Calculated properties

r2SCAN+U + spin-orbit coupling predicts that SrNiO3 [P63mc, hexagonal] has an undoped electrical conductivity over relaxation time along the a axis at 900 K of 0.00020 ×10¹⁸ per Ω m s and a σc/τ (undoped, 900 K) of 0.00022 ×10¹⁸ per Ω m s.

HSE06 + spin-orbit coupling predicts that negative charge carriers (e⁻) in YInF6 [Fm-3m, cubic] has a highest power factor normalised by the relaxation time at 300 K of 3.3 ×10¹⁰ W/(m K² s), a highest power factor normalised by the relaxation time at 600 K of 9.1 ×10¹⁰ W/(m K² s) and a highest power factor normalised by the relaxation time at 900 K of 16 ×10¹⁰ W/(m K² s).